First-principles data

Compound, Symmetry, Method, Calculated least direct gap [eV], Calculated band gap with spin-orbit coupling [eV]
C11H12O2S2, P21, HSE06, 3.71, 3.71
C15H14F2O3S, P-1, HSE06, 4.91, 4.91